Relaxed structures from a DFT study of these cases:
- a Si dangling bond (backed by three N) with B in place of the Si near the interface of Si3N4 on the polar faces of GaN
- a Si dangling bond (backed by three N) near the interface of Si3N4 on the polar faces of GaN

They can include metastable forms and reference structures, such as a clean host or a free molecule. Learned potentials proposed many of the starting structures, and made any amorphous part.

A periodic cell (BGa75H20N146Si49, charge -2), relaxed in r2SCAN:
291
Lattice="11.4786 0 0 -0.4415 11.4701 0 -0.2932 -0.2245 23.9293" pbc="T T T"
H 7.249 10.274 0.007
N 10.164 1.218 0.423
N 0.025 6.622 0.521
N 6.174 4.91 0.585
N 9.187 4.389 0.689
N 1.685 0.418 0.809
N 6.991 1.945 0.778
N 3.839 2.702 0.847
N 0.753 3.554 0.828
N 3.042 5.745 0.808
N 5.27 8.041 0.824
N 2.167 8.839 0.803
N 10.537 9.62 0.765
N 4.3 11.068 0.774
N 8.299 7.338 0.904
N 7.415 10.383 0.995
Ga 8.737 2.477 1.258
Ga 4.769 6.193 1.283
Ga 1.786 7.01 1.342
Ga 10.13 7.825 1.342
Ga 9.233 10.959 1.31
Ga 6.531 0.255 1.444
Ga 3.366 0.882 1.449
Ga 0.4 1.661 1.35
Ga 5.692 3.149 1.414
Ga 10.944 4.866 1.421
Ga 7.821 5.537 1.411
Ga 0.841 10.168 1.372
Ga 2.573 4.07 1.46
Ga 6.992 8.59 1.54
Ga 3.921 9.302 1.466
N 0.357 1.728 3.323
N 8.793 2.492 3.262
N 10.965 4.82 3.335
N 7.864 5.536 3.339
N 4.824 6.289 3.295
N 1.696 7.073 3.323
N 10.106 7.834 3.297
N 0.816 10.11 3.343
N 9.22 10.926 3.284
N 6.532 0.184 3.391
N 3.473 0.933 3.394
N 5.656 3.249 3.357
N 2.568 3.989 3.394
N 6.998 8.598 3.439
N 3.913 9.343 3.383
Ga 1.68 0.436 3.986
Ga 10.09 1.226 3.985
Ga 7.016 1.983 3.962
Ga 3.899 2.721 4.021
Ga 0.799 3.497 3.996
Ga 9.202 4.26 3.971
Ga 6.101 5.024 4.002
Ga 3.038 5.796 3.954
Ga -0.049 6.59 4.005
Ga 8.348 7.318 3.997
Ga 5.227 8.051 4.023
Ga 2.124 8.846 4.004
Ga 10.53 9.635 3.969
Ga 7.457 10.412 3.999
Ga 4.344 11.137 4.044
N 10.094 1.216 5.949
N 7.007 1.98 5.929
N 9.214 4.268 5.926
N 6.114 5.027 5.947
N 3.029 5.798 5.926
N 8.343 7.333 5.941
N 10.532 9.639 5.929
N 1.69 0.45 5.955
N 3.904 2.735 5.971
N 0.812 3.502 5.951
N -0.06 6.574 5.952
N 5.226 8.081 5.964
N 2.133 8.865 5.954
N 7.454 10.403 5.951
N 4.344 11.149 5.989
Ga 6.561 0.2 6.595
Ga 3.448 0.957 6.619
Ga 0.38 1.724 6.623
Ga 8.765 2.486 6.584
Ga 5.675 3.239 6.589
Ga 2.579 4.019 6.594
Ga 10.979 4.782 6.586
Ga 7.885 5.546 6.559
Ga 4.785 6.293 6.593
Ga 1.717 7.077 6.583
Ga 10.104 7.867 6.59
Ga 7.003 8.613 6.564
Ga 3.897 9.359 6.6
Ga 0.813 10.143 6.616
Ga 9.218 10.904 6.604
N 8.759 2.496 8.542
N 5.667 3.239 8.546
N 10.993 4.791 8.544
N 7.879 5.564 8.501
N 4.788 6.29 8.544
N 1.72 7.087 8.532
N 10.109 7.9 8.544
N 6.997 8.624 8.513
N 3.894 9.355 8.547
N 6.549 0.194 8.561
N 3.448 0.968 8.581
N 0.39 1.728 8.601
N 2.58 4.019 8.56
N 0.824 10.15 8.594
N 9.217 10.909 8.569
Ga 9.207 4.3 9.128
Ga -0.052 6.602 9.135
Ga 8.337 7.354 9.117
Ga 5.237 8.083 9.139
Ga 10.088 1.226 9.198
Ga 6.994 1.978 9.191
Ga 3.9 2.752 9.218
Ga 0.833 3.513 9.242
Ga 6.129 5.02 9.155
Ga 3.014 5.8 9.199
Ga 2.136 8.858 9.222
Ga 7.447 10.394 9.182
Ga 4.322 11.14 9.171
Ga 1.707 0.446 9.289
Ga 10.55 9.676 9.278
N 8.348 7.38 11.039
N 10.068 1.246 11.145
N 9.2 4.344 11.059
N 6.145 4.996 11.11
N -0.055 6.638 11.063
N 5.25 8.052 11.082
N 4.282 11.098 11.12
N 6.996 1.963 11.168
N 3.904 2.765 11.19
N 0.831 3.532 11.25
N 3.008 5.804 11.152
N 2.151 8.836 11.189
N 7.438 10.394 11.156
N 1.73 0.441 11.301
N 10.565 9.744 11.322
Ga 6.489 0.15 11.716
Ga 8.777 2.566 11.704
Ga 10.963 4.872 11.652
Ga 7.874 5.629 11.714
Ga 4.8 6.258 11.704
Ga 10.096 7.906 11.728
Ga 7.004 8.593 11.704
Ga 3.51 0.975 11.848
Ga 5.682 3.235 11.786
Ga 1.678 7.056 11.82
Ga 3.935 9.286 11.753
Ga 0.349 1.72 11.865
Ga 2.601 4.058 11.93
Ga 9.138 10.997 11.869
Ga 0.93 10.11 12.018
H 0.189 1.565 13.409
N 6.095 -0.058 13.543
H 3.989 1.212 13.524
N 8.944 2.957 13.562
N 10.794 5.206 13.596
N 8.082 5.782 13.639
N 5.002 6.114 13.608
N 9.997 7.823 13.635
N 6.982 8.282 13.601
N 2.946 4.274 13.815
N 1.403 7.135 13.754
N 4.059 8.682 13.76
N 5.582 3.176 13.856
N 9.004 0.012 13.969
H -0.013 4.542 14.009
N 1.582 9.823 13.99
H 6.549 3.401 14.107
Si 9.148 4.577 14.085
Si 8.401 7.423 14.15
H 4.268 9.625 14.125
Si 5.494 7.616 14.2
Si -0.219 6.843 14.27
Si 4.559 4.654 14.352
Si 5.479 1.295 14.498
H 0.432 2.671 14.462
Si 2.387 8.342 14.495
H 9.305 10.98 14.499
Si 6.936 11.194 14.633
Si 8.796 1.721 14.723
N 0.545 3.398 15.177
N 7.196 1.387 15.254
Si 2.173 3.901 15.281
Si 0.902 10.605 15.274
N 1.518 0.814 15.536
N 10.675 10.647 15.694
N 9.195 4.338 15.757
N 4.627 0.425 15.922
N 10.072 1.84 15.926
N 3.365 2.731 15.864
N 5.694 7.648 15.916
N 8.469 7.868 15.861
N 6.578 10.178 15.939
N -0.39 6.793 16.025
N 4.706 4.834 16.09
Si 10.598 3.461 16.187
N 2.805 8.043 16.188
Si -0.117 0.813 16.286
Si 3.02 1.172 16.313
H 9.044 5.134 16.36
N 1.95 5.249 16.419
Si 7.036 8.594 16.442
Si 9.802 7.592 16.904
Si 4.378 7.925 16.914
N 1.295 10.04 16.923
Si 5.26 10.862 16.925
H 6.391 2.026 17.016
Si 4.544 3.341 16.98
Si 3.453 5.392 17.212
Si 0.494 5.753 17.162
Si -0.359 10.209 17.315
N 11.055 4.217 17.627
Si 2.514 9.164 17.616
N 4.255 9.568 17.56
N 5.705 2.355 17.705
H 6.812 6.027 17.848
N -0.146 0.33 18.013
N 2.624 1.361 17.971
N 10.304 8.923 17.951
N 9.388 6.443 18.098
N 4.066 6.697 18.113
N 6.871 0.124 18.171
N 3.513 4.001 18.207
N 7.092 8.768 18.158
H 2.079 0.622 18.389
N 0.599 6.755 18.593
H 8.717 2.152 18.695
Si 7.922 5.996 18.813
Si 7.381 10.363 18.879
Si 2.677 2.754 18.965
Si 5.954 1.292 19.14
N 9.632 2.215 19.132
Si 10.056 3.894 19.075
N 2.105 8.849 19.347
Si 10.366 0.698 19.427
N 8.355 4.452 19.409
Si 10.562 6.524 19.379
N 8.983 10.68 19.512
Si 6.493 8.137 19.723
Si 10.112 9.304 19.655
Si 4.275 6.281 19.838
N 4.982 -0.009 19.947
N 1.262 3.035 19.945
Si 1.597 7.269 19.95
N 10.924 4.993 20.081
N 3.749 2.384 20.239
N 5.411 4.933 20.186
N 2.558 5.861 20.277
N 7.484 6.872 20.256
N 9.889 7.78 20.326
N 4.889 7.935 20.282
N 6.632 9.769 20.31
N 6.397 2.505 20.35
N 2.154 0.331 20.514
Si 7.089 4.082 20.492
Si 1.111 4.655 20.615
N -0.022 9.898 20.604
Si 1.724 10.075 20.586
Si 3.781 0.78 20.811
Si 4.917 3.399 20.806
Si 4.779 9.761 20.798
N 11 0.943 21.133
Si 1.139 1.613 21.056
H -0.381 10.716 21.116
Si 8.681 7.379 21.476
H 0.164 8.236 21.531
N 0.691 7.364 21.56
N 3.144 9.887 21.668
Si 7.256 10.113 21.911
N 8.357 0.299 22.129
N 7.261 4.274 22.272
N 0.756 4.829 22.316
N 8.196 8.762 22.308
N 9.509 6.013 22.351
N 5.529 10.161 22.393
H 7.567 0.831 22.516
N 4.085 0.94 22.486
Si 9.807 1.258 22.504
N 1.705 2.335 22.526
N 10.1 3.037 22.506
N 4.729 3.594 22.504
Si -0.188 6.23 22.646
Si 8.925 4.387 22.861
Si 0.376 3.352 23.042
Si 4.051 10.828 22.964
Si 3.477 2.425 23.061
B 5.954 4.195 23.099
H 5.029 7.927 23.738
H 1.925 8.615 23.711
H 10.176 9.386 23.673
H 7.95 7.263 23.824

A periodic cell (BGa75H20N146Si49, charge +1, net moment 1 μB), relaxed in r2SCAN:
291
Lattice="11.4786 0 0 -0.4415 11.4701 0 -0.2932 -0.2245 23.9293" pbc="T T T"
H 7.249 10.282 0.014
N 10.16 1.221 0.444
N 0.02 6.617 0.54
N 6.174 4.913 0.599
N 9.191 4.384 0.704
N 1.685 0.42 0.826
N 6.995 1.947 0.797
N 0.756 3.551 0.838
N 5.272 8.043 0.829
N 2.168 8.839 0.808
N 10.537 9.62 0.775
N 4.304 11.069 0.781
N 3.844 2.701 0.854
N 3.039 5.745 0.919
N 8.299 7.334 0.913
N 7.417 10.385 1.003
Ga 8.741 2.477 1.261
Ga 4.815 6.201 1.289
Ga 10.121 7.829 1.346
Ga 9.231 10.957 1.312
Ga 6.532 0.253 1.446
Ga 3.372 0.875 1.449
Ga 0.397 1.657 1.358
Ga 5.695 3.147 1.42
Ga 10.944 4.86 1.427
Ga 7.83 5.534 1.418
Ga 1.748 7.04 1.364
Ga 0.838 10.171 1.374
Ga 2.56 4.016 1.479
Ga 6.999 8.594 1.54
Ga 3.924 9.306 1.468
N 0.358 1.724 3.332
N 8.797 2.486 3.27
N 10.967 4.816 3.341
N 7.865 5.531 3.347
N 4.819 6.283 3.291
N 1.697 7.068 3.332
N 10.106 7.83 3.303
N 0.817 10.105 3.347
N 9.221 10.921 3.29
N 6.534 0.179 3.395
N 3.474 0.928 3.397
N 5.657 3.244 3.364
N 2.569 3.986 3.404
N 7 8.592 3.442
N 3.913 9.338 3.386
Ga 1.682 0.432 3.986
Ga 10.093 1.218 3.991
Ga 7.016 1.976 3.961
Ga 3.905 2.711 4.026
Ga 0.795 3.491 4.003
Ga 9.203 4.254 3.973
Ga 6.103 5.015 4.004
Ga 3.038 5.79 3.965
Ga -0.055 6.585 4.013
Ga 8.348 7.313 4
Ga 5.229 8.052 4.023
Ga 2.126 8.849 4.009
Ga 10.531 9.631 3.97
Ga 7.456 10.407 3.999
Ga 4.346 11.134 4.045
N 7.007 1.973 5.927
N 9.213 4.263 5.924
N 6.112 5.022 5.944
N 3.028 5.792 5.927
N 8.344 7.328 5.941
N 10.53 9.633 5.928
N 7.455 10.398 5.949
N 1.689 0.442 5.955
N 10.094 1.21 5.953
N 3.903 2.728 5.972
N 0.811 3.496 5.952
N -0.061 6.569 5.955
N 5.226 8.072 5.961
N 2.132 8.859 5.955
N 4.344 11.141 5.988
Ga 6.561 0.192 6.593
Ga 3.448 0.948 6.617
Ga 0.381 1.716 6.623
Ga 8.764 2.48 6.583
Ga 5.675 3.231 6.587
Ga 2.579 4.011 6.595
Ga 10.978 4.776 6.587
Ga 7.883 5.54 6.556
Ga 4.786 6.286 6.596
Ga 1.716 7.071 6.587
Ga 10.103 7.864 6.593
Ga 7.003 8.607 6.562
Ga 3.898 9.352 6.599
Ga 0.81 10.135 6.615
Ga 9.216 10.896 6.605
N 8.761 2.487 8.535
N 5.668 3.228 8.539
N 10.993 4.78 8.538
N 7.88 5.555 8.494
N 4.789 6.277 8.542
N 1.721 7.076 8.529
N 10.11 7.892 8.543
N 6.996 8.615 8.508
N 3.895 9.344 8.54
N 6.549 0.184 8.555
N 3.448 0.956 8.573
N 0.391 1.718 8.595
N 2.58 4.01 8.554
N 0.82 10.136 8.586
N 9.217 10.899 8.566
Ga 9.206 4.291 9.126
Ga -0.052 6.591 9.135
Ga 8.335 7.344 9.115
Ga 5.237 8.072 9.136
Ga 10.088 1.218 9.194
Ga 6.996 1.968 9.184
Ga 3.899 2.74 9.213
Ga 0.834 3.505 9.238
Ga 6.13 5.008 9.155
Ga 3.015 5.789 9.199
Ga 2.137 8.848 9.217
Ga 7.445 10.386 9.181
Ga 4.321 11.129 9.171
Ga 1.709 0.431 9.28
Ga 10.548 9.668 9.277
N 8.347 7.37 11.032
N 10.068 1.238 11.137
N 9.201 4.335 11.051
N 6.144 4.979 11.11
N -0.055 6.629 11.057
N 5.248 8.039 11.074
N 4.281 11.085 11.109
N 6.997 1.954 11.156
N 3.898 2.749 11.174
N 0.832 3.522 11.241
N 3.008 5.793 11.152
N 2.148 8.825 11.178
N 7.433 10.387 11.152
N 1.719 0.421 11.264
N 10.557 9.734 11.313
Ga 6.48 0.147 11.712
Ga 8.778 2.559 11.699
Ga 10.962 4.863 11.654
Ga 7.876 5.618 11.714
Ga 4.803 6.246 11.704
Ga 10.094 7.891 11.729
Ga 7.002 8.581 11.7
Ga 3.934 9.275 11.745
Ga 5.673 3.211 11.769
Ga 1.676 7.047 11.817
Ga 3.492 0.952 11.863
Ga 0.355 1.705 11.855
Ga 2.608 4.041 11.916
Ga 9.132 10.992 11.862
Ga 0.929 10.098 12.006
H 3.754 1.109 13.443
H 0.224 1.53 13.398
N 6.115 -0.008 13.548
N 8.951 2.948 13.553
N 10.794 5.199 13.589
N 8.081 5.773 13.634
N 5.01 6.099 13.607
N 10 7.816 13.63
N 6.985 8.279 13.593
N 1.41 7.116 13.748
N 4.061 8.678 13.744
N 2.965 4.263 13.822
N 9.039 -0.012 13.935
N 5.586 3.13 13.879
H -0.016 4.534 14.008
N 1.564 9.81 13.968
H 6.562 3.377 14.086
Si 9.151 4.57 14.086
H 4.267 9.617 14.119
Si 8.403 7.418 14.152
Si 5.498 7.613 14.199
Si -0.218 6.834 14.272
Si 4.584 4.645 14.374
H 0.451 2.674 14.474
Si 2.388 8.337 14.488
H 9.338 10.961 14.483
Si 5.625 1.323 14.577
Si 6.974 11.165 14.617
Si 8.85 1.708 14.713
N 0.55 3.413 15.176
N 7.271 1.366 15.282
Si 2.163 3.927 15.302
Si 0.905 10.603 15.265
N 1.539 0.812 15.53
N 10.681 10.654 15.691
N 9.199 4.332 15.756
N 4.669 0.478 15.909
N 10.104 1.84 15.919
N 3.356 2.766 15.88
N 5.698 7.649 15.911
N 8.473 7.859 15.86
N 6.595 10.173 15.931
N -0.386 6.791 16.024
N 4.725 4.841 16.102
Si 10.605 3.467 16.196
N 2.813 8.047 16.177
Si -0.093 0.813 16.296
Si 3.038 1.184 16.296
H 9.03 5.125 16.36
N 1.959 5.269 16.423
Si 7.044 8.587 16.447
Si 9.806 7.588 16.908
Si 4.384 7.937 16.909
N 1.297 10.032 16.908
Si 5.284 10.873 16.924
Si 4.562 3.357 17.003
H 6.436 2.064 17.06
Si 3.46 5.408 17.22
Si 0.497 5.762 17.17
Si -0.354 10.204 17.312
N 4.256 9.589 17.537
N 11.066 4.221 17.636
Si 2.518 9.171 17.613
N 5.719 2.37 17.726
H 6.819 6.021 17.858
N -0.127 0.327 18.018
N 2.648 1.367 17.961
N 10.307 8.921 17.951
N 9.397 6.44 18.105
N 4.073 6.712 18.115
N 6.879 0.128 18.174
N 3.515 4.01 18.212
N 7.095 8.77 18.16
H 2.082 0.63 18.357
N 0.606 6.76 18.602
H 8.723 2.155 18.729
Si 7.931 5.994 18.822
Si 7.391 10.364 18.883
Si 2.684 2.753 18.972
N 9.65 2.215 19.141
Si 10.07 3.893 19.089
Si 5.964 1.29 19.158
N 2.116 8.855 19.346
Si 10.377 0.695 19.432
N 8.37 4.453 19.427
Si 10.567 6.527 19.387
N 8.993 10.68 19.516
Si 6.502 8.139 19.727
Si 10.121 9.305 19.657
Si 4.285 6.291 19.843
N 4.995 -0.011 19.957
N 1.274 3.037 19.957
Si 1.606 7.277 19.956
N 10.942 4.998 20.098
N 3.761 2.385 20.242
N 5.419 4.936 20.192
N 2.568 5.867 20.286
N 7.492 6.873 20.264
N 9.898 7.782 20.336
N 4.897 7.941 20.288
N 6.644 9.771 20.317
N 6.406 2.505 20.369
N 2.163 0.336 20.513
Si 7.098 4.083 20.5
Si 1.132 4.662 20.622
N -0.012 9.897 20.607
Si 1.732 10.08 20.586
Si 3.79 0.78 20.814
Si 4.925 3.403 20.812
Si 4.789 9.759 20.804
Si 1.147 1.612 21.064
H -0.374 10.707 21.129
N 11.007 0.942 21.152
Si 8.685 7.382 21.481
H 0.172 8.244 21.545
N 0.698 7.371 21.581
N 3.15 9.889 21.675
Si 7.266 10.109 21.918
N 8.366 0.298 22.143
N 7.264 4.275 22.289
N 0.78 4.837 22.338
N 8.204 8.758 22.33
N 9.516 6.011 22.366
N 5.539 10.156 22.406
H 7.567 0.834 22.503
N 4.094 0.941 22.493
Si 9.808 1.262 22.503
N 1.71 2.333 22.54
N 10.109 3.039 22.524
N 4.728 3.603 22.516
Si -0.186 6.232 22.646
Si 8.93 4.389 22.87
Si 0.382 3.351 23.045
Si 4.059 10.826 22.962
Si 3.482 2.421 23.061
B 5.959 4.198 23.104
H 5.038 7.938 23.743
H 1.922 8.614 23.715
H 10.166 9.381 23.683
H 7.954 7.262 23.833

A periodic cell (BGa75H20N146Si49, charge +2), relaxed in r2SCAN:
291
Lattice="11.4786 0 0 -0.4415 11.4701 0 -0.2932 -0.2245 23.9293" pbc="T T T"
H 7.259 10.271 0.016
N 10.162 1.22 0.443
N 0.022 6.618 0.539
N 6.175 4.913 0.595
N 9.191 4.384 0.704
N 6.996 1.946 0.795
N 0.755 3.554 0.839
N 5.274 8.043 0.832
N 2.171 8.839 0.807
N 10.54 9.621 0.772
N 4.303 11.07 0.782
N 1.686 0.429 0.877
N 3.846 2.701 0.857
N 3.041 5.744 0.869
N 8.302 7.334 0.915
N 7.42 10.383 1.005
Ga 8.74 2.48 1.266
Ga 4.794 6.199 1.288
Ga 10.124 7.828 1.35
Ga 9.233 10.955 1.318
Ga 6.538 0.251 1.449
Ga 0.382 1.678 1.371
Ga 5.698 3.152 1.423
Ga 10.945 4.865 1.43
Ga 7.827 5.536 1.42
Ga 1.769 7.024 1.359
Ga 0.839 10.152 1.377
Ga 3.394 0.885 1.464
Ga 2.569 4.042 1.475
Ga 6.999 8.591 1.546
Ga 3.927 9.302 1.472
N 0.36 1.727 3.337
N 8.799 2.487 3.269
N 10.969 4.819 3.342
N 7.868 5.532 3.347
N 4.824 6.285 3.295
N 1.699 7.071 3.331
N 10.11 7.832 3.304
N 0.82 10.111 3.345
N 9.223 10.923 3.292
N 6.537 0.181 3.395
N 3.476 0.93 3.404
N 5.66 3.246 3.364
N 2.571 3.988 3.404
N 7.003 8.594 3.446
N 3.916 9.34 3.388
Ga 1.684 0.435 3.995
Ga 10.091 1.219 3.995
Ga 7.018 1.977 3.965
Ga 3.906 2.718 4.028
Ga 0.801 3.498 4.005
Ga 9.204 4.257 3.974
Ga 6.104 5.02 4.005
Ga 3.041 5.795 3.963
Ga -0.049 6.588 4.014
Ga 8.351 7.314 4.002
Ga 5.232 8.051 4.026
Ga 2.13 8.847 4.009
Ga 10.532 9.632 3.972
Ga 7.458 10.407 4.002
Ga 4.351 11.133 4.049
N 7.01 1.975 5.929
N 9.216 4.264 5.925
N 6.115 5.023 5.946
N 3.031 5.794 5.927
N 8.347 7.329 5.942
N 10.534 9.636 5.928
N 1.691 0.444 5.959
N 10.097 1.212 5.954
N 3.905 2.73 5.973
N 0.814 3.498 5.953
N -0.059 6.571 5.956
N 5.228 8.075 5.964
N 2.133 8.862 5.955
N 7.458 10.4 5.95
N 4.346 11.144 5.99
Ga 6.564 0.194 6.594
Ga 3.451 0.951 6.619
Ga 0.383 1.719 6.626
Ga 8.767 2.482 6.584
Ga 5.678 3.234 6.587
Ga 2.582 4.015 6.595
Ga 10.98 4.778 6.586
Ga 7.886 5.542 6.556
Ga 4.788 6.288 6.595
Ga 1.719 7.072 6.585
Ga 10.105 7.865 6.592
Ga 7.005 8.608 6.562
Ga 3.9 9.353 6.599
Ga 0.813 10.137 6.617
Ga 9.219 10.898 6.605
N 8.764 2.489 8.537
N 5.671 3.229 8.541
N 10.996 4.782 8.54
N 7.883 5.557 8.495
N 4.791 6.28 8.543
N 1.724 7.078 8.53
N 10.113 7.895 8.543
N 6.999 8.617 8.508
N 3.897 9.346 8.542
N 6.552 0.185 8.556
N 3.451 0.959 8.575
N 0.395 1.72 8.598
N 2.582 4.012 8.556
N 0.823 10.14 8.589
N 9.22 10.901 8.566
Ga 9.209 4.293 9.123
Ga -0.05 6.593 9.132
Ga 8.338 7.347 9.112
Ga 5.24 8.074 9.133
Ga 10.091 1.22 9.194
Ga 6.999 1.97 9.182
Ga 3.902 2.743 9.211
Ga 0.837 3.507 9.237
Ga 6.133 5.01 9.15
Ga 3.018 5.792 9.196
Ga 2.139 8.85 9.214
Ga 7.449 10.387 9.177
Ga 4.324 11.132 9.167
Ga 1.712 0.435 9.281
Ga 10.55 9.67 9.274
N 8.349 7.373 11.032
N 10.072 1.24 11.138
N 9.203 4.336 11.052
N 6.148 4.981 11.108
N -0.054 6.631 11.057
N 5.251 8.04 11.074
N 7.437 10.387 11.149
N 4.283 11.087 11.109
N 6.999 1.954 11.156
N 3.901 2.753 11.178
N 0.835 3.525 11.243
N 3.012 5.795 11.154
N 2.149 8.826 11.179
N 1.726 0.426 11.272
N 10.56 9.736 11.313
Ga 10.964 4.864 11.648
Ga 6.485 0.146 11.704
Ga 8.78 2.559 11.696
Ga 7.879 5.62 11.705
Ga 4.807 6.248 11.697
Ga 10.096 7.893 11.723
Ga 7.005 8.584 11.696
Ga 3.936 9.276 11.738
Ga 5.678 3.214 11.761
Ga 1.678 7.048 11.81
Ga 3.5 0.955 11.859
Ga 0.356 1.709 11.857
Ga 2.609 4.043 11.911
Ga 9.134 10.994 11.855
Ga 0.929 10.101 11.997
H 3.808 1.126 13.449
H 0.223 1.539 13.402
N 6.114 -0.022 13.542
N 8.944 2.949 13.554
N 10.792 5.199 13.588
N 8.081 5.778 13.632
N 5.017 6.096 13.607
N 9.999 7.811 13.629
N 6.984 8.284 13.594
N 1.412 7.111 13.75
N 4.059 8.673 13.745
N 2.968 4.269 13.829
N 9.036 -0.011 13.935
N 5.586 3.13 13.88
H -0.019 4.532 14.002
N 1.56 9.803 13.969
H 6.564 3.371 14.089
Si 9.149 4.569 14.083
H 4.268 9.616 14.114
Si 8.4 7.422 14.151
Si 5.498 7.616 14.197
Si -0.219 6.829 14.271
Si 4.592 4.641 14.372
H 0.45 2.678 14.472
Si 2.39 8.335 14.483
H 9.336 10.961 14.479
Si 5.61 1.315 14.553
Si 6.972 11.161 14.612
Si 8.842 1.706 14.708
N 0.547 3.415 15.179
N 7.259 1.362 15.273
Si 2.157 3.934 15.304
Si 0.898 10.597 15.263
N 1.534 0.807 15.528
N 10.675 10.651 15.691
N 9.196 4.336 15.755
N 4.662 0.479 15.905
N 10.096 1.84 15.918
N 3.343 2.771 15.888
N 5.697 7.646 15.911
N 8.472 7.86 15.861
N 6.59 10.17 15.93
N -0.386 6.791 16.026
N 4.728 4.837 16.104
Si 10.598 3.466 16.194
N 2.813 8.041 16.179
Si -0.102 0.811 16.291
Si 3.032 1.18 16.29
H 9.028 5.132 16.356
N 1.96 5.268 16.437
Si 7.042 8.586 16.446
Si 9.804 7.589 16.907
Si 4.385 7.934 16.909
N 1.292 10.029 16.908
Si 5.283 10.876 16.915
Si 4.565 3.353 16.998
H 6.437 2.056 17.057
Si 3.466 5.409 17.223
Si 0.49 5.761 17.173
Si -0.359 10.204 17.311
N 4.248 9.59 17.529
N 11.06 4.22 17.636
Si 2.511 9.168 17.614
N 5.711 2.353 17.718
H 6.815 6.016 17.858
N -0.13 0.327 18.018
N 2.642 1.364 17.958
N 10.305 8.92 17.953
N 9.395 6.443 18.108
N 4.076 6.712 18.118
N 6.874 0.123 18.171
N 3.523 4.005 18.214
N 7.089 8.767 18.16
H 2.05 0.637 18.339
N 0.6 6.758 18.606
H 8.719 2.151 18.724
Si 7.928 5.992 18.819
Si 7.386 10.361 18.882
Si 2.68 2.746 18.973
N 9.644 2.213 19.14
Si 10.064 3.89 19.086
Si 5.957 1.279 19.154
N 2.113 8.851 19.345
Si 10.373 0.695 19.431
N 8.368 4.452 19.426
Si 10.563 6.527 19.391
N 8.987 10.681 19.514
Si 6.5 8.14 19.727
Si 10.114 9.308 19.655
Si 4.279 6.297 19.846
N 4.992 -0.015 19.957
N 1.274 3.034 19.96
Si 1.602 7.274 19.957
N 10.943 4.996 20.092
N 3.761 2.379 20.236
N 5.415 4.936 20.191
N 6.399 2.51 20.349
N 2.565 5.865 20.283
N 7.492 6.873 20.264
N 9.888 7.783 20.338
N 4.894 7.941 20.289
N 6.641 9.77 20.318
N 2.157 0.333 20.507
Si 7.102 4.082 20.503
Si 1.131 4.659 20.624
N -0.018 9.892 20.608
Si 1.728 10.077 20.585
Si 3.784 0.774 20.815
Si 4.92 3.401 20.813
Si 4.787 9.755 20.809
Si 1.14 1.606 21.064
H -0.382 10.7 21.133
N 11.002 0.937 21.151
Si 8.68 7.378 21.492
H 0.166 8.243 21.544
N 0.684 7.364 21.569
N 3.146 9.89 21.673
Si 7.262 10.11 21.92
N 8.36 0.298 22.147
N 7.264 4.268 22.284
N 0.77 4.829 22.331
N 8.198 8.758 22.33
N 9.516 6.007 22.362
N 5.535 10.156 22.405
H 7.569 0.824 22.539
N 4.086 0.938 22.491
Si 9.803 1.26 22.508
N 1.703 2.319 22.545
N 10.106 3.036 22.52
N 4.731 3.593 22.513
Si -0.187 6.227 22.655
Si 8.929 4.384 22.873
Si 0.375 3.348 23.049
Si 4.059 10.826 22.968
Si 3.483 2.418 23.069
B 5.96 4.196 23.108
H 5.039 7.933 23.746
H 1.93 8.611 23.715
H 10.166 9.38 23.681
H 7.952 7.262 23.836
